{"compound": "IrSi", "space_group": "Pnma", "system": "dissolved Nb, rich limits set by the pure elements or spontaneous vacancies, ignoring other compounds", "method": "PBEsol on r²SCAN geometries", "remark": "not checked against measurements", "equilibrium activation energy for diffusion by the interstitial mechanism, relative to its most stable site (Ir-rich limit) [eV]": 3.79, "equilibrium activation energy for diffusion by the interstitial mechanism, relative to its most stable site (Si-rich limit) [eV]": 4.67}
{"compound": "SiH3N(C(CH3)(NCH(CH3)2))(CH(CH3)2) adsorbed on Ni/Si-terminated NiSi(010) (axes b < a < c)", "method": "detailed balance with unit sticking on optB88-vdW//rev-vdW-DF2", "remark": "the same calculation in rev-vdW-DF2 missed its lab check on binding energies; a lower, chelated state may have been missed", "log₁₀ of the desorption rate coefficient in s⁻¹ at 200 °C": -2.6, "log₁₀ of the desorption rate coefficient in s⁻¹ at 300 °C": 1.5, "log₁₀ of the desorption rate coefficient in s⁻¹ at 400 °C": 4.4}
{"compound": "the reaction AlH(CH3)2* → Al(CH3)2* + H* on Al-terminated Al3Ti(110) precovered with 8.6 Br per nm²", "system": "1.4 nm² cell", "method": "r²SCAN+rVV10//rev-vdW-DF2", "remark": "the same calculation in rev-vdW-DF2 missed its lab check on clean surfaces' barriers; the layer has a lower arrangement that the search missed; the surface itself rearranges; counts from the reactant's rearranged layer; may include a further rebuilding of the surface; a lower path, on which other bonds change too, may exist; any barrier to entering the layer is left out", "E_TS relative to the gas-phase reactant [eV]": -0.53}
{"compound": "SiO2 (amorphous, F coverage 4.1 nm⁻²)", "system": "etch step (*O)3SiF + ClF3(g) → (*O)2SiF2 + *OClF2 (ClF3 breaking the Si-O back bond), at the silicon atom that originally has one 1.56 Å Si-F bond and 1.61, 1.62 and 1.64 Å Si-O bonds, losing the 1.64 Å bond, 1.45 nm² per cell", "method": "rev-vdW-DF2//r²SCAN+rVV10", "remark": "not checked against measurements; one patch of a glass that a learned potential made; one site of one small amorphous model; the surface is metastable, as it has a lower form", "binding energy of the reactant to the surface (negative if bound) [eV]": -0.43, "energy of the product state with respect to the non-interacting reactants [eV]": -1.22, "relative energy of the product at the best site found (separated reactants as zero) [eV]": -1.85}
{"compound": "Hf0.5Zr0.5O2:(Mg,Ta) in the polar Pca2₁ phase, on 6.25% and 12.5% of cation sites respectively", "system": "σ = 0, Hf13Zr13Ta4Mg2O64 SQS (one configuration), homogeneous P reversal through Pbcm, O anions traversing the metal planes", "method": "r²SCAN+rVV10", "remark": "not checked against measurements", "polarization switching barrier [meV per formula unit]": 153.0, "energy of the switched state relative to the initial state, with the dopant sites unchanged [meV per formula unit]": 4.2, "P_s = ΔP/2 along the c axis [μC/cm²]": 69.5}
{"compound": "an extra Hf atom in amorphous ZrB2", "system": "relaxed from the largest voids, mean over sites", "method": "r²SCAN", "remark": "not checked against measurements; a learned potential made the glass; the glass settled further at some sites", "insertion energy relative to bulk Hf [eV]": 0.02}
{"compound": "wurtzite ZnO", "space_group": "P63mc", "system": "N on O's site next to S on O's site, charge +2, spin 1/2, about C1 symmetry", "method": "HSE06", "combined contribution of all nitrogen atoms to the net spin magnetisation [electrons]": 0.42, "combined contribution of all oxygen atoms to the net spin magnetisation [electrons]": 0.12, "combined contribution of all sulfur atoms to the net spin magnetisation [electrons]": 0.34, "combined contribution of all zinc atoms to the net spin magnetisation [electrons]": 0.12}
{"compound": "Si–O bond-breaking reaction of H3PO4 with the tin silicate cluster Si(OH)3-OSn(OH)3 in water", "system": "extra explicit waters: 3, etchant: 1 M, mechanism: associative", "method": "ωB97M-V/SMD//B3LYP-D4", "remark": "this method missed its lab check; includes the metal's uptake of water; the metal may hold too few waters; forms with a further bridge, which can be much lower, were left out", "electronic energy of TS2 (H transfer) relative to the separated reactants [kJ/mol]": -102.4}
{"compound": "gas-phase protolysis Ru(C2H5)Cp(CO)2 + PH3 → Ru(PH2)Cp(CO)2 + C2H6", "method": "transition-state theory with Eckart tunneling on PBE0-D3(BJ)//ωB97X-D3(BJ)", "remark": "the same calculation in ωB97M-V missed its lab check on rates; part of the path wasn't followed, so the barrier may be higher", "log10 rate constant (cm3 molecule-1 s-1, 100 °C, high-P limit)": -37.8, "log10 rate constant (cm3 molecule-1 s-1, 200 °C, high-P limit)": -32.7, "log10 rate constant (cm3 molecule-1 s-1, 300 °C, high-P limit)": -29.3, "log10 rate constant (cm3 molecule-1 s-1, 400 °C, high-P limit)": -26.9}
{"compound": "Si0.5Ge0.5(100)-(2×1), with one H on each dimer atom", "system": "etch step (*Ge)SiH3 + *Ge-H → *Ge + *Ge + SiH4(g) (SiH4 leaving, with a neighbour's H; once the site has reacted with 2 H2), at the Si that starts bonded to H at 1.48, H at 1.48, H at 1.49 and Ge at 2.39 Å, whose 2.39 Å bond breaks, 1.22 nm² cell", "method": "r²SCAN+rVV10", "remark": "its k-points omit Γ, so the gap may be too wide; may include the relief of strain in an etched pit; one random arrangement of the alloy", "highest occupied orbital energy ε_HOMO of the slab relative to E_vac (post-step, any volatile product removed) [eV]": -5.17, "vacuum-referenced energy of the slab's lowest unoccupied state after reaction and desorption of any volatile product [eV]": -4.44}
{"compound": "Ga-N bond breaking by H3PO4(aq) in GaN modeled as a GaCl2(H2O)-NH2 cluster", "system": "1 M etchant, 3 more waters treated explicitly, bond from the metal to the incoming group forms first", "method": "PBE0-D3(BJ)/SMD//B3LYP-D4", "remark": "this method missed its lab check; the metal has fewer neighbors than in many solids, so may react far more easily than its film; the metal may hold too few waters; ωB97M-V's barriers on metals are below measured ones", "ΔG‡ at 25 °C (maximum rise in G from the reactants or any prior minimum) [kJ/mol]": 39.0, "log10 of the per-bond transition state theory rate in s⁻¹ at 25 °C in 1 M etchant": 6.0}
{"compound": "β-Si3N4 (0001) with surface densities of 6.0 nm⁻² for NH2 and 6.0 nm⁻² for NH", "system": "Sn atom (in a molecule with no bond to the surface; bonded to 4 N) of intact adsorbed Sn(NMe2)4, surface coverage 0.67 nm⁻²", "method": "r²SCAN+rVV10", "minimum Sn–N bond length [Å]": 2.02, "longest Sn–N bond length [Å]": 2.05, "Δz above the uppermost heavy atom of the adsorbate-free surface [Å]": 3.7}
{"compound": "an extra B atom in amorphous Ru80P20", "system": "relaxed from the largest voids, mean over sites", "method": "PBEsol on r²SCAN geometries", "remark": "not checked against measurements; a learned potential made the glass; some hops end in hardly any well", "solution energy at the easiest hop's saddle against bulk B [eV]": 0.43}
{"compound": "a-In-Zn-O (cation ratio In:Zn = 1:3)", "system": "Zn atom (bonded to 4 O; 3.76 Å from the defect) at an O vacancy (charge 0; the missing O was bonded to 1 In and 3 Zn; nearest metals Zn at 1.5 Å, Zn at 1.5 Å, In at 2.1 Å, Zn at 2.5 Å and Zn at 3.0 Å)", "method": "r²SCAN", "remark": "not checked against measurements; a learned potential made the glass; it may ionize in a larger cell; with the core hole its sign may differ", "initial-state Zn 1s core-level shift (CLS) from the mean Zn binding energy in the defect-free film [eV]": -0.35, "defect-induced initial-state shift in the Zn 1s binding energy of the same atom [eV]": -0.03}
{"compound": "amorphous Ru50Zr50 with one added Y atom", "system": "geometry-optimized from the largest cavities, site average", "method": "RPBE on r²SCAN geometries", "remark": "the same calculation in r2SCAN missed its lab check; a learned potential made the glass; single hops understate the barrier to diffusion", "E_m of the easiest single hop [eV]": 1.48}
{"compound": "hydroxylated α-Al2O3(0001) (15.3 bridging OH/nm²)", "system": "N atom (in a molecule with no bond to the surface; bonded to 2 H and C; accepting an H bond from O) of intact adsorbed (3-aminopropyl)triethoxysilane, surface coverage 0.73 nm⁻²", "method": "r²SCAN on r²SCAN+rVV10 geometries", "Bader charge on N in the ground state [e]": -1.21, "net Bader charge of the core-ionized nitrogen atom, core-hole charge included [e]": -1.21, "adsorbate's uptake of Bader electrons in response to core ionisation (overstates the charge transfer)": 0.11}
{"compound": "antimonselite (antimony selenide)", "system": "Ca dopant on a Sb site, 4c site, 6-fold coordinated by selenium, average site–Se distance 2.95 Å", "method": "r²SCAN+rVV10 with HSE06 band edges", "remark": "this method missed its lab check", "E(1+/1−) - E_VBM [eV]": 0.32, "E_CBM - E(1+/1−) [eV]": 1.10}
{"compound": "H-covered Ge(001)-2×1", "system": "neutral S atom on Ge's site, 1.28 nm² cell", "method": "r²SCAN+rVV10", "remark": "this method missed its lab check; includes a rearrangement of the surface", "segregation energy from layer 9 to the surface layer, negative if favorable [eV]": -1.12, "segregation energy from layer 9 to layer 3 (between dimer rows), negative if favorable [eV]": -0.19, "segregation energy from the ninth to the third atomic layer (under a dimer row), negative if favourable [eV]": -0.75}
{"compound": "interstitial B impurity in the subsurface of Ru(10-15) (stepped)", "system": "1.0 B atoms/nm², lowest-energy site within 2.15 Å below the surface", "method": "RPBE on rescaled rev-vdW-DF2 geometries", "remark": "the same calculation in rev-vdW-DF2 missed its lab check on pure metals", "E_abs(B) vs. BH3(g) − 3/2 H2(g) (exothermic if < 0) [eV]": -0.69, "ΔE relative to on-surface B [eV]": 0.91}
{"compound": "exchange reaction RhF6(g) + In(CH3)3(g) → Rh(CH3)F5(g) + In(CH3)2F(g)", "method": "ωB97X-D3(BJ)", "distance between the Rh and F atoms of the reacting bond in the first reactant [Å]": 1.81, "Rh-F Mayer BO (reacting bond, reactant 1)": 0.90, "first reactant's Hirshfeld charge on rhodium [e]": 1.05, "length of the reacting In–C bond in the second reactant [Å]": 2.15, "Mayer bond order (MBO) of the reactive In–C bond in the second reactant": 1.03, "In Hirshfeld charge (reactant 2) [e]": 0.60}
{"compound": "a-In-Ga-O (cation ratio In:Ga = 3:1)", "system": "O atom (neighbours In at 2.05 Å (which has 5 O), In at 2.09 Å (5 O), In at 2.19 Å (5 O); 2.44 Å from the defect) at interstitial H (charge -1; as H on metal; nearest metals In at 1.8 Å, In at 1.9 Å, In at 2.9 Å, In at 3.2 Å and In at 3.3 Å)", "method": "LAK on r²SCAN geometries", "remark": "such values missed their lab check; a learned potential made the glass; usually not the lowest form at this charge", "NQCC C_Q for ¹⁷O [MHz]": 4.56, "asymmetry parameter η of the electric field gradient tensor": 0.77}
{"compound": "amorphous ZrF4 (a-ZrF4)", "system": "reaction Zr(hfac)3* + F* → Zr vacancy + ZrF(hfac)3(g) at a top Zr atom (originally bonded to 6 F), periodic surface cell, 1.39 nm² in area", "method": "HSE06-D3(BJ)//r²SCAN+rVV10", "remark": "not checked against measurements; a state may be metastable; crowded by its periodic images; one site of one small amorphous model", "ΔE_des of the etch product [eV]": 1.89}
{"compound": "zinc-blende GaAs", "space_group": "F-43m", "system": "Mg on Ga's site next to Sn on Ga's site, charge 0, atom: As with 2 Ga at 2.43 Å, 1 Mg at 2.55 Å and 1 Sn at 2.57 Å, 2.6 Å from the defect", "method": "HSE06 ΔSCF on r²SCAN geometries", "remark": "such values missed their lab check; one k-point can split like atoms by about 0.3 eV", "As 3d XPS chemical shift relative to the defect-free host [eV]": -0.13}
{"compound": "bixbyite indium oxide", "system": "pair made of a Mo dopant on an In site and a Zn dopant on an In site, most stable geometry for each charge state", "method": "HSE06", "remark": "not checked against measurements", "ΔE^f (q = +2, E_F = E_v, hydrostatic, ΔV/V_0 = -1.5%) [meV]": -70, "ΔE^f (q = +2, E_F = E_v, hydrostatic, ΔV/V_0 = +1.5%) [meV]": 55, "formation energy shift for q = +2 at E_F = E_V under -2% in-plane biaxial strain on (001), energetically preferred orientation [meV]": -93, "formation energy shift for q = +2 at E_F = E_V under +2% in-plane biaxial strain on (001), energetically preferred orientation [meV]": 44, "ΔE_form (-1% strain, uniaxial stress ∥ [110], q = +2, E_F at VBM, most stable orientation) [meV]": -26, "ΔE_form (+1% strain, uniaxial stress ∥ [110], q = +2, E_F at VBM, most stable orientation) [meV]": -17}